Calculated properties

formula	space group	case	theory	remark	principal ⁷Li hyperfine value (smallest in size) [MHz]	principal ⁷Li hyperfine value (middle in size) [MHz]	principal ⁷Li hyperfine value (largest in size) [MHz]
diamond cubic Si	Fd-3m	Au on Si's site next to interstitial Li, charge +1, spin 3/2, about C3v symmetry, nucleus: Li with 9 Si at 2.45 to 2.77 Å and 1 Au at 2.47 Å, part of the defect, 2.47 Å from the atom with the most spin	HSE06 hybrid DFT	the ground state is unsure	4.38	4.38	5.92
zincite (ZnO)	-	Cu–Li defect pair (Cu_Zn–Li_Zn), charge 0, spin 1, about Cs symmetry, nucleus: Li with 4 O at 1.93 to 2.17 Å, part of the defect, 3.19 Å from the atom with the most spin	HSE06 hybrid DFT	-	-0.78	-1.24	1.65